When La3NpO7 (space group P-1) is calculated with HSE06 hybrid DFT, the calculated band gap is 3.2 eV. We ran r2SCAN+rVV10 on K₂Pa₂PuSe₆ (space group C2/m) and found that its mean Bader basin volume (K) is 22.2 Å³, its mean Bader basin volume (Pa) is 21.9 Å³, its mean Bader basin volume (Pu) is 22.7 Å³ and its mean Bader basin volume (Se) is 39.5 Å³. When CoRhF6 (space group P-1) is calculated with r2SCAN+U, the elastic constant (C11) is 67.1 GPa, the elastic constant (C12) is 7.0 GPa, the elastic constant (C13) is 34.5 GPa, the elastic constant (C22) is 63.3 GPa, the elastic constant (C23) is 35.5 GPa and the elastic constant (C33) is 91.8 GPa. We ran r2SCAN+rVV10 shifted to the HSE06 gap on LiTlAl₂Br₈ (space group P-3) and found that its refractive index at 589 nm (across c) is 1.91 and its refractive index at 589 nm (along c) is 1.90. When Ba₃Au₄Al₄ (space group Cmcm) is calculated with r2SCAN meta-GGA, the mean Bader basin volume (Ba) is 28.7 Å³, the mean Bader basin volume (Au) is 38.2 Å³ and the mean Bader basin volume (Al) is 10.4 Å³. We ran r2SCAN meta-GGA on LiC2HO4·H2O (space group P1) and found that its shear modulus is 18.2 GPa, its Young's modulus is 46.4 GPa, its Poisson ratio is 0.27, its density is 1.88 g/cm³, its hydrostatic bulk modulus is 24.3 GPa and its universal anisotropy index is 4.6. We ran r2SCAN+rVV10 on Pa2TeCl8 (space group C2/m) and found that its electron effective mass is 22.00 m_e. When V₆NiPt (space group Pm-3) is calculated with r2SCAN meta-GGA, the mean Bader basin volume (V) is 11.2 Å³, the mean Bader basin volume (Ni) is 16.2 Å³ and the mean Bader basin volume (Pt) is 22.0 Å³. When AsS₅F (space group P1) is calculated with r2SCAN+rVV10, the hole mass (at 7° from the normal to the ac plane) is 0.37 m_e, the hole mass (at 9° from a) is 1.1 m_e and the hole mass (at 11° from the normal to the ab plane) is 3.2 m_e. We ran r2SCAN+U on Li₄Ni₃Fe₃Sn₂O₁₆ (space group Cm) and found that its formation energy is -1.6 eV/atom. When Zn₃In₂Te₆ (space group R3) is calculated with r2SCAN+rVV10 shifted to the HSE06 gap, the refractive index at 589 nm (across c) is 3.27 and the refractive index at 589 nm (along c) is 3.23. We ran r2SCAN meta-GGA on KTeO₂F (space group P2₁/c) and found that its distance to the next valence band is 0.00 eV. When (C₄H₄N₂)(C₂I₂F₄) (space group P-1) is calculated with r2SCAN+rVV10, the elastic constant (C11) is 24.9 GPa, the elastic constant (C12) is 13.6 GPa, the elastic constant (C13) is 8.4 GPa, the elastic constant (C22) is 22.1 GPa, the elastic constant (C23) is 10.4 GPa and the elastic constant (C33) is 18.0 GPa. When Zr₂ZnSi (space group P2₁/m) is calculated with r2SCAN meta-GGA, the permittivity at 633 nm (ε1) is 3.8 and the permittivity at 633 nm (ε2) is 15. When Ag₃MnCl₇ (space group Cm) is calculated with r2SCAN+U+rVV10, the plasma frequency is 0.79 eV, the rms Fermi velocity is 1.19 ×10⁵ m/s, the resistivity times mean free path is 107 ×10⁻¹⁶ Ω m², the lowest plasma frequency is 0.58 eV, the highest plasma frequency is 0.97 eV and the resistivity times mean free path along best axis is 83.0 ×10⁻¹⁶ Ω m². When NiIrCuAl (space group F-43m) is calculated with r2SCAN meta-GGA, the formation energy is -0.4 eV/atom.